1. 5-layer stack of InSe in AbbA BccB CaaC BccB AbbA stacking, sites lettered from the bottom, anions in capitals: rev-vdW-DF2 (remark: not checked against measurements) in-plane lattice constant held at the single-layer value 4.035 angstrom, change in electrostatic potential from the bottom vacuum to the top vacuum 0.0 mV, out-of-plane 2D polarization (positive upward) 0.000 pC/m
2. PtSSe on PtSe2 with the S plane at the interface (S-Pt-Se upward), sliding from AbC AbC to AbC BcA stacking, sites lettered from the bottom, anions in capitals, strained to a common lattice: r²SCAN+rVV10 (remark: not checked against measurements) unit cell length a 3.646 angstrom, biaxial strain ε applied to the PtSe2 layer -1.12 %, equibiaxial strain of the PtSSe layer, stacked S-Pt-Se from the bottom 1.09 %, magnitude of ΔV across a lone PtSSe layer on this lattice 0.736 V, shift in the vacuum electrostatic potential step, Δ(V_above − V_below) 79.1 mV, half the magnitude of the change in 2D out-of-plane polarization on switching 0.350 pC/m
3. 6-layer WSe2 slab with layer sequence AbA, CaC, BcB, CaC, AbA, BcB, listed from the bottom, sites lettered from the bottom, anions in capitals: rev-vdW-DF2 (remark: not checked against measurements) in-plane lattice constant held at the single-layer value 3.299 angstrom, change in electrostatic potential from the bottom vacuum to the top vacuum -53.4 mV, out-of-plane 2D polarization (positive upward) -0.473 pC/m
4. AbbA BccB → AbbA CaaC sliding transition in GaSe-type Ga2SeTe bilayers with Se faces at the interface (Te-Ga-Ga-Se below, Se-Ga-Ga-Te above), sites lettered from the bottom, anions in capitals: LDA (remark: not checked against measurements) in-plane lattice constant held at the single-layer value 3.865 angstrom, shift in the vacuum electrostatic potential step, Δ(V_above − V_below) 39.4 mV, half the magnitude of the change in 2D out-of-plane polarization on switching 0.174 pC/m, interlayer slip barrier 19.97 meV per unit cell, activation energy per unit area for layer sliding 1.543 meV Å⁻², critical shear stress for interlayer sliding 355 MPa
5. parallel bilayer of GaSe-type AlSe on PtSe2 sliding from AbC AbbA to AbC BccB stacking, sites lettered from the bottom, anions in capitals, strained to a common lattice: LDA (remark: not checked against measurements) unit cell length a 3.687 angstrom, shift in the vacuum electrostatic potential step, Δ(V_above − V_below) -150.5 mV, half the magnitude of the change in 2D out-of-plane polarization on switching 0.666 pC/m, sliding barrier per unit cell out of AbC AbbA stacking 18.70 meV per unit cell, activation energy for interlayer sliding per unit area from AbC AbbA stacking 1.589 meV Å⁻², sliding energy barrier per cell from AbC BccB stacking 14.90 meV per unit cell
6. bilayer of GaSe-type GaInSe2 (Se-In-Ga-Se from the bottom) on SnSe2 sliding from AbC AccA to AbC BaaB stacking, sites lettered from the bottom, anions in capitals, strained to a common lattice: optB86b-vdW (remark: not checked against measurements) unit cell length a 3.862 angstrom, shift in the vacuum electrostatic potential step, Δ(V_above − V_below) -72.3 mV, half the magnitude of the change in 2D out-of-plane polarization on switching 0.320 pC/m
7. antiparallel bilayer of CdI2-type ZnCl2 on HfS2 sliding from AbC AcB to AbC BaC stacking, sites lettered from the bottom, anions in capitals, strained to a common lattice: LDA (remark: not checked against measurements) unit cell length a 3.525 angstrom, shift in the vacuum electrostatic potential step, Δ(V_above − V_below) -65.3 mV, half the magnitude of the change in 2D out-of-plane polarization on switching 0.289 pC/m, sliding energy barrier from AbC AcB stacking 16.62 meV per unit cell, sliding barrier per area out of AbC AcB stacking 1.545 meV Å⁻², sliding energy barrier from AbC BaC stacking 4.93 meV per unit cell
8. bilayer of GaSe-type GaInS2 (S-Ga-In-S from the bottom) on SnSe2 sliding from AbC AbbA to AbC BccB stacking, sites lettered from the bottom, anions in capitals, strained to a common lattice: optB86b-vdW (remark: not checked against measurements) unit cell length a 3.774 angstrom, shift in the vacuum electrostatic potential step, Δ(V_above − V_below) 10.9 mV, half the magnitude of the change in 2D out-of-plane polarization on switching 0.048 pC/m
9. antiparallel bilayer of GaSe-type AlSe on SnS2 sliding from AbC AccA to AbC BaaB stacking, sites lettered from the bottom, anions in capitals, strained to a common lattice: optB86b-vdW (remark: not checked against measurements) unit cell length a 3.710 angstrom, shift in the vacuum electrostatic potential step, Δ(V_above − V_below) -73.2 mV, half the magnitude of the change in 2D out-of-plane polarization on switching 0.324 pC/m
10. SnSe2-supported ZrSSe layer (S-Zr-Se bottom to top) under the AbC AcB → AbC BaC sliding transition, sites lettered from the bottom, anions in capitals, strained to a common lattice: optB86b-vdW (remark: not checked against measurements) unit cell length a 3.766 angstrom, shift in the vacuum electrostatic potential step, Δ(V_above − V_below) -14.5 mV, half the magnitude of the change in 2D out-of-plane polarization on switching 0.064 pC/m
11. SnSSe on ZrS2 with the S plane at the interface (S-Sn-Se upward), sliding from AbC AbC to AbC BcA stacking, sites lettered from the bottom, anions in capitals, strained to a common lattice: r²SCAN+rVV10 (remark: not checked against measurements) unit cell length a 3.706 angstrom, biaxial strain ε applied to the ZrS2 layer 0.79 %, equibiaxial strain of the SnSSe layer, stacked S-Sn-Se from the bottom -0.81 %, magnitude of ΔV across a lone SnSSe layer on this lattice 0.303 V, shift in the vacuum electrostatic potential step, Δ(V_above − V_below) -13.2 mV, half the magnitude of the change in 2D out-of-plane polarization on switching 0.058 pC/m